Simulation summary

crystal & space group & method & remark & maximum local magnetic moment [Bohr magnetons] & μ_0M_s [T] & spin polarization ratio at the Fermi energy (absolute value) [%] & energy by which FM order is favored over the best competing order [meV per magnetic atom] \\
\hline
Ti$_{4}$Ni$_{4}$Be$_{2}$Si$_{5}$ & I4/mmm & r²SCAN & the magnetic order is undecided & 0.14 & 0.06 & 8 & 2 \\
Fe8CH & Immm & r²SCAN & - & 2.61 & 2.32 & 0.0 & 240 \\